When the TS of the protolysis SiBr₃F(g) + HF(g) → SiBr₂F₂(g) + HBr(g) (on the singlet potential energy surface) is calculated with ωB97X-D3(BJ), the imaginary frequency magnitude is 245 cm^-1 and the Hirshfeld charge of the first reactant fragment is -0.11 e. We ran ωB97X-D3(BJ) on the activated complex of the bimolecular gas-phase abstraction in which SiCl(CH₃)₃ and GeH₃ react to form Si(CH₃)₃ and GeH₃Cl (on the doublet potential energy surface) and found that its imaginary frequency magnitude is 91 cm^-1, its additional inter-reactant Si–Ge bond distance is 2.59 Å, its Mayer bond order for the additional inter-reactant Si-Ge bond is 0.58, its Hirshfeld charge of the first reactant fragment is -0.06 e and its summed atomic spin populations Σρ_spin of the reactant 1 fragment is 0.64. We ran ωB97X-D3(BJ) on the TS of the protolysis HfCl₄(g) + HBr(g) → HfBrCl₃(g) + HCl(g) (on the singlet potential energy surface) and found that its imaginary frequency magnitude is 353 cm^-1 and its Hirshfeld charge of the first reactant fragment is -0.02 e. We ran ωB97X-D3(BJ) on the TS of the protolysis WF₆(g) + PH₃(g) → W(PH₂)F₅(g) + HF(g) (on the singlet potential energy surface) and found that its imaginary frequency magnitude is 1005 cm^-1 and its Hirshfeld charge of the first reactant fragment is -0.24 e. When the transition state of the gas-phase oxidative addition Mo(CH2CHCHCH2)2 + H2O → MoH(CH2CHCHCH2)2(OH) (triplet path) is calculated with ωB97X-D3(BJ), the imaginary frequency magnitude is 522 cm^-1, the Hirshfeld charge of the first reactant fragment is 0.14 e and the summed atomic spin populations Σρ_spin of the reactant 1 fragment is 1.29. We ran ωB97X-D3(BJ) on the transition state of the gas-phase ligand exchange SiH2I2 + Si(CH3)3(N(CH3)2) → SiHI2N(CH3)2 + SiH(CH3)3 (on the singlet potential energy surface) and found that its imaginary frequency magnitude is 170 cm^-1, its d(Si–Si) of the additional bond between the reactants is 2.80 Å, its MBO of the additional inter-reactant Si–Si bond is 0.19 and its Hirshfeld charge of the first reactant fragment is -0.16 e. When the transition state of the gas-phase ligand exchange W((CH3)3CN)2(N(CH3)2)2 + Si2H6 → WH((CH3)3CN)2(N(CH3)2) + CH3N(CH3)SiH2SiH3 (on the singlet potential energy surface) is calculated with ωB97X-D3(BJ), the imaginary frequency magnitude is 25 cm^-1, the additional inter-reactant W–Si bond distance is 2.89 Å, the Mayer bond order for the additional inter-reactant W-Si bond is 0.18 and the Hirshfeld charge of the first reactant fragment is 0.21 e. When the transition state of the gas-phase protolysis MoO2I2 + CH3CH(CH3)OH → MoO2(CH3CH(CH3)O)I + HI (singlet path) is calculated with ωB97X-D3(BJ), the imaginary frequency magnitude is 783 cm^-1 and the Hirshfeld charge of the first reactant fragment is -0.08 e. When the gas-phase silylation TS for Co(CH₂CHCH₂)(CO)₃ + Si₂Cl₆ → Co(SiCl₃)(CO)₃ + SiCl₃CH₂CHCH₂ (on the singlet potential energy surface) is calculated with ωB97X-D3(BJ), the imaginary frequency magnitude is 92 cm^-1, the additional inter-reactant Co–Si bond distance is 2.95 Å, the Mayer bond order for the additional inter-reactant Co-Si bond is 0.13 and the Hirshfeld charge of the first reactant fragment is 0.44 e. When TS(Nb(CH₃O)₅ + O → Nb(CH₃O)₄(HCHO) + OH, gas-phase abstraction) (triplet channel) is calculated with ωB97X-D3(BJ), the imaginary frequency magnitude is 543 cm^-1, the additional inter-reactant Nb–O bond distance is 2.20 Å, the Mayer bond order for the additional inter-reactant Nb-O bond is 0.51, the d(O–O) of the additional bond between the reactants is 2.27 Å, the MBO of the additional inter-reactant O–O bond is 0.22 and the Hirshfeld charge of the first reactant fragment is 0.18 e. We ran ωB97X-D3(BJ) on the transition state of the gas-phase reaction Mo(MeCp)(CO)(NO) + SiH3NHSiH3 → MoH(N(SiH3)2)(MeCp)(CO)(NO) (singlet path; second reactant: a molecular model of an imide bridge; surface modeled: silicon nitride) and found that its imaginary frequency magnitude is 1192 cm^-1, its additional inter-reactant C–H bond distance is 1.74 Å, its Mayer bond order for the additional inter-reactant C-H bond is 0.20 and its Hirshfeld charge of the first reactant fragment is 0.23 e. When the transition state of the gas-phase silylation Ir(acac)(cod) + SiHCl3 → Ir(SiCl3)(cod) + Hacac (singlet path, step 2 of 2; Hacac: acetylacetone (enol), acac: acetylacetonate, cod: 1,5-cyclooctadiene) is calculated with ωB97X-D3(BJ), the imaginary frequency magnitude is 86 cm^-1, the additional inter-reactant Ir–H bond distance is 1.54 Å, the Mayer bond order for the additional inter-reactant Ir-H bond is 0.85 and the Hirshfeld charge of the first reactant fragment is 0.15 e. We ran ωB97X-D3(BJ) on the TS of the protolysis Ta(CH₃)₂(OH)Cl₂(g) + H₂O(g) → Ta(CH₃)(OH)₂Cl₂(g) + CH₄(g) (on the singlet potential energy surface) and found that its imaginary frequency magnitude is 1316 cm^-1, its additional inter-reactant Ta–H bond distance is 2.06 Å, its Mayer bond order for the additional inter-reactant Ta-H bond is 0.14 and its Hirshfeld charge of the first reactant fragment is 0.00 e. When the transition state for gas-phase ligand exchange between WO(CH₃)₃F and Al(CH₃)₃ to give WO(CH₃)₄ and Al(CH₃)₂F (step 2 of the 2-step singlet mechanism) is calculated with ωB97X-D3(BJ), the imaginary frequency magnitude is 85 cm^-1 and the Hirshfeld charge of the first reactant fragment is -0.14 e. We ran ωB97X-D3(BJ) on the transition state of the gas-phase oxidative addition Ir(Me-amd)(CO)2 + N2H4 → Ir(Me-amd)(NH2)2(CO)2 (singlet path; Me-amd: N,N'-dimethylacetamidinate) (remark: spin-contaminated) and found that its imaginary frequency magnitude is 823 cm^-1, its Hirshfeld charge of the first reactant fragment is -0.06 e and its absolute value of the total spin population summed over the first reactant's atoms is 0.33. When the transition state of the gas-phase protolysis Al(CH3CH(CH3)O)(CH3)2 + CH3CH2OH → Al(CH3CH(CH3)O)(CH3CH2O)(CH3) + CH4 (on the singlet potential energy surface) is calculated with ωB97X-D3(BJ), the imaginary frequency magnitude is 1296 cm^-1, the additional inter-reactant Al–H bond distance is 1.81 Å, the Mayer bond order for the additional inter-reactant Al-H bond is 0.14 and the Hirshfeld charge of the first reactant fragment is -0.04 e.